Simulation summary

Formula & Symmetry & Method & Result \\
\hline
Ga3Ge4PdSr2 & P-4m2 & DFT (r2SCAN) & unsigned quadrupole coupling constant (QCC) of Pd 52.7 MHz; position of the highest-frequency peak in the palladium NQR spectrum 15.8 MHz \\
Br8CuK3Na3 & C2/m & r2SCAN+rVV10 shifted to the HSE06 gap & calculated energy difference ΔE (absorption onset minus band gap) 0.54 eV; direct absorption edge (α = 10 μm⁻¹) 2.89 eV; coefficient of direct absorption for 589 nm light 0.52 per μm; ideal solar cell efficiency for a 0.5 μm thick absorber with direct absorption only 12.3 % \\
F7PtSm & P2_1/c & DFT (r2SCAN) & modulus of elasticity in shear 29.9 GPa; Young's modulus 75.4 GPa; Poisson's ratio ν 0.26; D_calc 6.04 g/cm3; bulk modulus 49.6 GPa; universal anisotropic index 2.9 \\
TbAuIn & P-62m & DFT (r2SCAN) & lightness (L*) 79; CIELAB a* (+ red, − green) 2; b* (CIELAB color) 7; CIE 1976 a,b chroma 7 \\
Cd3LiO4Rb & Cm & hybrid DFT (HSE06) & calculated direct gap E_g^dir 2.10 eV; calculated SOC-corrected band gap 2.10 eV \\
Ce2Na3NpSe6 & C2/m & r2SCAN+rVV10 & total magnetic moment per atom 0.50 Bohr magnetons per atom \\
AcCu3F12Rb2 & R-3m & DFT (r2SCAN) & mean Rb Bader volume 26.6 Å3; mean Cu Bader volume 8.0 Å3; mean Ac Bader volume 19.7 Å3; mean F Bader volume 14.5 Å3 \\
AmO12P4Rb2 & I-4 & DFT (r2SCAN) & absolute value of the spin moment μ_S at the Am site (SOC included) 6.19 μ_B; net spin magnetic moment including spin–orbit interaction 6.87 μB per formula unit \\
Pd2Se3 & C2/m & DFT (r2SCAN) & enthalpy of formation -0.28 eV per atom \\
Al2CaLaSi2 & P-3m1 & DFT (r2SCAN) & ρλ along the worst axis 28.6 ×10⁻¹⁶ Ω m² \\
InNb5Ru6 & P2/m & DFT (r2SCAN) & ε_2^inter(0.5 eV) 83; ε_2^inter(0.75 eV) 55; ε_2^inter(1 eV) 39; ε_2^inter(1.25 eV) 34; ε_2^inter(1.5 eV) 32; ε_2^inter(2 eV) 33 \\
Au4GaMg2Y & R-3m & DFT (r2SCAN) & D(E_F) 0.34 per eV per atom \\